Simulation summary

According to r2SCAN+D3(BJ), V<sub>6</sub>TeSe<sub>3</sub> in Amm2 has an average nearest-neighbor distance around Se (CN = 5) of 2.536 Å.
At the HSE level, Ge<sub>2</sub>Mg<sub>2</sub>Se<sub>3</sub>Te in Cm shows an average nearest-neighbor distance around Se (CN = 5) of 2.766 Å.
At the r2SCAN+rVV10 level, Pb<sub>2</sub>Sn<sub>2</sub>Te<sub>3</sub>Se in Cm shows an average nearest-neighbor distance around Se (CN = 5) of 3.127 Å and an average nearest-neighbor distance around Te (CN = 5) of 3.172 Å.